LDA run on Ti3NiSi4 (space group Pm), +0.5% uniaxial strain along [010] finished: DOS within ~0.2 eV of E_F = 0.483 states/eV per atom, strain-induced change in total energy = 0.046 meV atom⁻¹, uniaxial stress (+ tensile, − compressive) = 0.317 GPa
r2SCAN run on Pd2Si (space group Fm-3m) finished: DOS within ~0.2 eV of E_F = 0.572 states/eV per atom, avg. Fermi velocity v_F = 5.919 10⁵ m/s